Calculated properties

Task: estimate the HSE06 result for CuLiK₄As₂ [C2/m, No. 12].
Answer: calculated VBM–CBM gap 1.59 eV

Q: What does r²SCAN give for Y3Co8Ge [P63/mmc]?
A: The calculated VBM–CBM gap is 0.00 eV.

Task: estimate the r2SCAN0 result for Mg15BeO16 [P42/mmc].
Answer: calculated VBM–CBM gap 5.77 eV

Task: estimate the HSE06 result for Ta₂AlO₆ [P4₂/mnm, No. 136].
Answer: calculated VBM–CBM gap 1.47 eV